monoclinic ZrO2, pair made of Ge incorporated on the Zr sublattice and Ta incorporated on the Zr sublattice (GeZr–TaZr), charge 0, spin 1/2, about C1 symmetry, nucleus: Zr with 7 O at 2.05 to 2.28 Å, 3.65 Å from the atom with the most spin
functional: PBEsol on HSE06 geometries
remark: hardly checked against measurements for such a metal; this charge is never the stable one; the isotropic part is numerically unsure by about 3 MHz; the isotropic part lacks core polarization
⁹¹Zr isotropic hyperfine coupling constant: -5.90 MHz